bare CoSi2(111), ending in a Si-Co-Si trilayer, W atom (in Cl5W; bonded to 5 Cl, and to Co and Si of the surface) of reacted WCl6 (split into Cl5W (on Co and Si) and Cl (on Si)), coverage 0.91 per nm² / PBEsol ΔSCF on r2SCAN+rVV10 geometries (remark: not checked against measurements; other products may be lower; less sure for a transition metal in a compound) / core-level W 4f7/2 binding-energy shift (relative to W bonded to 6 Cl in gaseous WCl6, after adding the adsorbate-free surface's work function) -5.05 eV
bare (010) face of beta-Ga2O3, W atom (in F5W; bonded to 5 F, and to 2 O of the surface) of reacted WF6 (split into F5W (on Ga and O) and F (on Ga)), surface coverage 0.73 nm⁻² / r2SCAN ΔSCF on r2SCAN+rVV10 geometries (remark: not checked against measurements; the surface is metastable, as it has a lower form; other products may be lower; less sure, as electrons probably drifted into a level that the hole pulls down; less sure for a transition metal in a compound) / core-level W 4f7/2 binding-energy shift (relative to W bonded to 6 F in gaseous WF6) -3.05 eV / final-state (screening) part of the W 4f7/2 shift (relative to W bonded to 6 F in gaseous WF6) -2.13 eV